Computed values

Task: estimate the PBEsol+SOC result for ScNi4Li (space group F-43m).
Answer: density of electronic states g(E) within roughly 0.2 eV on either side of the Fermi level 0.896 states/eV per atom

Task: estimate the r2SCAN result for VGe$_2$ (vanadium germanide) (space group Fddd, orthorhombic).
Answer: density of electronic states g(E) within roughly 0.2 eV on either side of the Fermi level 0.629 states/eV per atom, Hill shear modulus 89.83 GPa, VRH-averaged elastic modulus E 222.3 GPa, ν$_{VRH}$ 0.237, longitudinal sound velocity v$_l$ (polycrystalline) 5.904 km s⁻¹ and shear sound speed (polycrystalline) 3.465 km s⁻¹

Task: estimate the SCAN result for 3R-TaSe$_2$ (at 2 GPa).
Answer: density of electronic states g(E) within roughly 0.2 eV on either side of the Fermi level 0.758 states/eV per atom and average v$_F$ 2.846 10⁵ m/s

Q: What does optPBE-vdW give for Gd$_3$SnC (gadolinium tin carbide) (space group Pm$\bar{3}$m, cubic) (cell parameters taken from Gd$_3$SnO)?
A: The density of electronic states g(E) within roughly 0.2 eV on either side of the Fermi level is 0.508 states/eV per atom, the electron spin polarization in an energy window around E$_F$ is -18.52 % and the largest atomic spin magnetic moment is 6.825 Bohr magnetons.

Task: estimate the r2SCAN result for MoCo$_3$Si$_4$ (molybdenum cobalt silicide) (space group R3, rhombohedral) ((10$\bar{1}$0)-plane biaxial strain: -1.5%).
Answer: density of electronic states g(E) within roughly 0.2 eV on either side of the Fermi level 0.700 states/eV per atom, ΔE vs. the undeformed cell 6.767 meV atom⁻¹ and average in-plane normal stress (+ tensile, − compressive) -6.092 GPa

Task: estimate the optB88-vdW result for the Pd-Hf compound Pd$_3$Hf (space group Pm$\bar{3}$m, cubic).
Answer: density of electronic states g(E) within roughly 0.2 eV on either side of the Fermi level 0.365 states/eV per atom and average v$_F$ 2.456 10⁵ m/s

Q: What does HSE06 give for the Pt-Co-Pd compound PtCo$_2$Pd (space group P3m1, trigonal) (cell parameters taken from FeCo$_2$Pd)?
A: The density of electronic states g(E) within roughly 0.2 eV on either side of the Fermi level is 0.539 states/eV per atom, the electron spin polarization in an energy window around E$_F$ is -56.70 % and the largest atomic spin magnetic moment is 2.145 Bohr magnetons.

Q: What does v2-sregTM give for La$_2$ZrO$_2$ (lanthanum zirconium oxide) (space group I4/mmm, tetragonal)?
A: The density of electronic states g(E) within roughly 0.2 eV on either side of the Fermi level is 1.671 states/eV per atom.